{"formula": "ScSe (scandium selenide)", "sg": "P6₃/mmc, #194", "xc": "DFT (r2SCAN)", "magnetization M [μ_B/atom]": 0.0}
{"formula": "Ba₂CuZn₂Sb₃ (barium copper zinc antimonide)", "sg": "P6₃/mmc, #194", "xc": "hybrid DFT (HSE06)", "magnetization M [μ_B/atom]": 0.0}
{"formula": "trirutile CoSb₂O₆", "xc": "r2SCAN+U", "magnetization M [μ_B/atom]": 0.0}
{"formula": "Mn-Co-Ga compound Mn₈CoGa", "sg": "Pc, #7", "xc": "DFT (r2SCAN)", "magnetization M [μ_B/atom]": 0.0}